Simulation summary

formula, symmetry, case, functional, a [Å], cell length c [Å], mean distance between the dopant and its 4 nearest neighbours [Å], relative change in volume per atom [%]
Al₄PAs₂Sb, I-42m, "Zn_Al, 1 of 16 replaced", r2SCAN, 5.736, 11.53, 2.493, -0.170